| compound | space group | system | functional | remark | result |
|---|---|---|---|---|---|
| otherwise hydrogen-terminated 4H-SiC(0001) surface with steps one bilayer high | - | reaction SiF4(g) → SiF3* + F* (dissociative adsorption; SiF3 goes to the C atom and F to the Si atom) at an atom of a step's edge and a top atom bonded to it (bare C and bare Si), A = 2.62 nm² per surface cell | r2SCAN+rVV10 | this method missed its lab check on barriers | activation barrier (from the adsorbed state) 0.08 eV; transition-state energy (relative to the separated reactants) -0.28 eV; reverse barrier 2.37 eV; overall barrier (largest rise from any state to a later one) 0.08 eV |
| Mo(CH3NCH2)(N(CH3)2)3 adsorbed on Mo(110) precovered with 24.0 B per nm² | - | in-plane cell area 1.75 nm² | RPBE//rev-vdW-DF2 | the same calculation in rev-vdW-DF2 missed its lab check on clean surfaces; the search may have missed a lower arrangement of the layer | formation energy (against Mo(s), CH4(g), NH3(g) and H2(g)) 9.60 eV; change in adsorption energy from the clean surface (positive if weaker) -0.32 eV |
| amorphous InGaZnO4 | - | O atom (bonded to 1 In, 1 Ga and 2 Zn; 3.75 Å from the defect) at an O vacancy (charge 0; the missing O was bonded to 3 In and 1 Ga; nearest metals In at 1.9 Å, In at 2.0 Å, In at 2.5 Å, Ga at 2.5 Å and Ga at 2.9 Å) | r²SCAN | not checked against measurements; a learned potential made the glass; with the core hole its sign may differ | initial-state O 1s binding-energy shift (relative to its element's mean in the defect-free film) -0.16 eV; initial-state O 1s binding-energy shift (relative to the same atom without the defect) 0.06 eV |
| Al<sub>2</sub>Ti | Cmmm, No. 65 | off-stoichiometric with 0.2 at% extra Al, axes chosen so that a < b | RPBE + transition-state theory with r2SCAN vibrations | the same calculation in r2SCAN missed its lab check on diffusion in compounds; a lower path may exist | Arrhenius activation energy at 300 °C of the net-transport (not tracer) diffusivity of whole formula units (along a) 2.85 eV; log10 of the net-transport (not tracer) diffusivity of whole formula units in cm²/s at 100 °C (along a) -39.9; log10 of the net-transport (not tracer) diffusivity of whole formula units in cm²/s at 300 °C (along a) -26.3; log10 of the net-transport (not tracer) diffusivity of whole formula units in cm²/s at 400 °C (along a) -22.6 |
| low quartz (silica) | - | N substitutional on O complexed with a B substitutional on Si, charge -1, spin 1/2, about C1 symmetry, nucleus: O with 1 B at 1.47 Å and 1 Si at 1.58 Å, 2.43 Å from the atom with the most spin | r2SCAN on HSE06 geometries | in a test radical the isotropic part was over 25% off the all-electron value | isotropic ¹⁷O hyperfine coupling a -3.95 MHz; axial ¹⁷O hyperfine coupling b (A∥ = a + 2b) -4.98 MHz |
| gas-phase reaction Co(tfac)3 → Co(tfac)2 + tfac | - | tfac: trifluoroacetylacetonato | a collision-limit estimate on r2SCAN-D4//PBE0-D3(BJ) | not checked against measurements; the functionals disagree widely | log10 of an upper bound on the high-pressure rate constant in s⁻¹ (200 °C) -5.3; log10 of an upper bound on the high-pressure rate constant in s⁻¹ (300 °C) -0.3; log10 of an upper bound on the high-pressure rate constant in s⁻¹ (400 °C) 3.2 |
| zincblende boron phosphide | F-43m, No. 216 | Ta substitutional on B, neutral charge state, spin magnetic moment 2 μ<sub>B</sub> | PBEsol (partly with r2SCAN force constants) + T-matrix and Boltzmann transport | the same calculation in r2SCAN missed its lab check; leaves out scattering by the defect's spin or reorientation; from a small supercell, whose images affect the defect strongly | lattice thermal conductivity at 300 K (1e17 defects/cm³) 489 W/(m K); lattice thermal conductivity at 300 K (1e18 defects/cm³) 451 W/(m K); lattice thermal conductivity at 300 K (1e19 defects/cm³) 300 W/(m K); lattice thermal conductivity at 300 K (1e20 defects/cm³) 103 W/(m K) |
| unpassivated silicon (100) in the p(2×2) tilted-dimer structure | - | Cl atom (bonded to Si of the surface; one of 2 alike) of reacted SOCl2 (split into OS (on Si) and 2 × Cl (on Si)), surface concentration Γ = 0.85 nm⁻² | r2SCAN ΔSCF on r2SCAN+rVV10 geometries | not checked against measurements; other products may be lower | core-level Cl 2p3/2 binding-energy shift (relative to Cl bonded to S in gaseous SOCl2) -2.49 eV; initial-state part of the Cl 2p3/2 shift (relative to Cl bonded to S in gaseous SOCl2) -0.84 eV; final-state (screening) part of the Cl 2p3/2 shift (relative to Cl bonded to S in gaseous SOCl2) -1.65 eV |